DFT results

DFT (PBEsol) gives monoclinic In4AlSb3P2 in Cm a volume of 29.4 Å³ per atom.
SevenNet-0 (machine-learned potential) gives SrAl2O4 in P21/m an elastic Debye temperature of 616.3 K.
hybrid DFT (HSE06) gives WC-type NbN in P-6m2 (+3.6% shear strain between [11-20] and [0001]) a lowest optical phonon at the zone centre (negative if imaginary) of 509.3 cm⁻¹.
r2SCAN+SOC gives monoclinic Cs2ThAu2Se4 in C2/m (in the Rb2ThAu2Se4 lattice) a calculated band gap of 1.27 eV.
DFT (PBEsol) predicts that orthorhombic AgCu2Al in Pmm2 (remark: without LO-TO splitting) has a highest zone-center phonon of 281 cm⁻¹.
DFT (PBEsol) predicts that orthorhombic TiRh2Zn in Pmmm has a phonon-limited resistivity at 300 K of 19.5 μΩ cm.
HSE12+SOC predicts that tetragonal LuMo5 in P4/mmm has a volume of 16.8 Å³ per atom.
DFT (r2SCAN) gives orthorhombic Ag2HgSnS2Se2 in Fmm2 (biaxial ε∥ = -1.2%, (001) plane) (remark: without LO-TO splitting) a highest zone-center phonon of 320 cm⁻¹.
r2SCAN+SOC predicts that InAlB2P4 in Pmm2 has a formation energy of -0.17 eV per atom.
SCAN predicts that LaYMn2Fe2P4 in C222 (remark: doubtful: it includes the strain energy of another functional's geometry) has a formation energy of -0.88 eV per atom.
vdW-DF3-opt2 gives monoclinic MoWGe2Si2 in C2/m a density of states within about 0.2 eV of the Fermi level of 0.158 states/eV per atom.
DFT (PBEsol) gives Si5Ge3Sn2 in R3m a density of states within about 0.2 eV of the Fermi level of 0.079 states/eV per atom, a shear modulus (Hill average) of 40.40 GPa, a Young's modulus (Hill average) of 101.5 GPa, an elastic constant C11 of 124.1 GPa, an elastic constant C12 of 47.77 GPa and an elastic constant C13 of 32.84 GPa.